Formula & Space group & Case & Theory & Result \\
\hline
Au₂NiIn & I4/mmm & in the Au₂AgIn lattice & PBEsol & total magnetic moment per atom 0.00 μ_B/atom \\
Cs2K2Cd2Te3Se & C2 & - & DD-RSH-CAM & computed smallest direct gap 1.958 eV \\